First-principles data

According to HSE06+rVV10 on r²SCAN+rVV10 geometries, 1T-TiS2 monolayer, free-standing, with one top-side S point vacancy and one Rh atom (remark: not checked against measurements; a trap on the path costs more to leave) has a barrier to pass through the sheet from where it lands (from above) of 0.71 eV and a barrier to pass through the sheet from where it lands (from below) of 1.23 eV.
According to RPBE on r²SCAN+rVV10 geometries, one Pt adatom on free-standing monolayer 1H-MoS2 with a 21.8° pentagon/heptagon tilt grain boundary (S-S bonded) (remark: not checked against measurements; leaving the opening costs more) has a barrier to pass through the sheet from where it lands of 1.06 eV and a barrier to pass through the sheet from its deepest site of 1.52 eV.
According to RPBE on r²SCAN+rVV10 geometries, one palladium atom on an unsupported 1H-WSe2 monolayer with a pair of selenium vacancies stacked directly above one another in the two faces (remark: not checked against measurements) has a barrier to pass through the sheet from where it lands of 3.12 eV.
According to r²SCAN+rVV10, single Cu atom on freestanding pristine monolayer 1H-WS2 (remark: not checked against measurements) has a barrier to pass through the sheet from where it lands of 4.47 eV.
According to rev-vdW-DF2 on r²SCAN+rVV10 geometries, single Au adatom on a free-standing pristine 1T-ZrS2 monolayer (remark: not checked against measurements) has a barrier to pass through the sheet from where it lands of 2.05 eV.
According to RPBE on r²SCAN+rVV10 geometries, one bismuth atom on an unsupported 1H-WS2 monolayer with a pair of sulfur vacancies stacked directly above one another in the two faces (remark: not checked against measurements) has a barrier to pass through the sheet from where it lands of 5.98 eV.
At the HSE06+rVV10 on r²SCAN+rVV10 geometries level, one Ti atom on a perfect hexagonal SiO2 bilayer sheet without a substrate (remark: not checked against measurements) shows a barrier to pass through the sheet from where it lands of 0.57 eV.
According to rev-vdW-DF2 on r²SCAN+rVV10 geometries, Sn single atom + 2 V_S (adjacent, both top layer) in free-standing 1H-MoS2 monolayer (remark: not checked against measurements; assumes that the spin changes freely) has a barrier to pass through the sheet from where it lands (from above) of 5.10 eV and a barrier to pass through the sheet from where it lands (from below) of 3.78 eV.
According to r²SCAN+rVV10, an isolated Y atom on suspended single-layer h-BN with a V_B defect whose 3 nearest-neighbour atoms are replaced by O (remark: not checked against measurements) has a barrier to pass through the sheet from where it lands of 2.33 eV.
At the rev-vdW-DF2 on r²SCAN+rVV10 geometries level, a lone tungsten (W) atom on free-standing monolayer h-BN with a six-atom vacancy (one ring) singly H-terminated at each of 6 rim atoms (remark: not checked against measurements; the top is a crossing of two electronic states; a trap on the path costs more to leave; assumes that the spin changes freely) shows a barrier to pass through the sheet from where it lands of 0.07 eV.
According to RPBE on r²SCAN+rVV10 geometries, one Cs atom on free-standing graphene with a six-atom hole (one ring) whose 6 rim atoms each carry one H (remark: not checked against measurements) has a barrier to pass through the sheet from where it lands of 3.21 eV.
According to HSE06+rVV10 on r²SCAN+rVV10 geometries, one Mo atom on free-standing pristine monolayer GaSe (remark: not checked against measurements; the top is a crossing of two electronic states; a trap on the path costs more to leave; assumes that the spin changes freely) has a barrier to pass through the sheet from where it lands of 0.31 eV.